Calculated properties

aluminium antimonate (AlSbO₄) (Cmcm) by r²SCAN -> calculated E_g 2.0 eV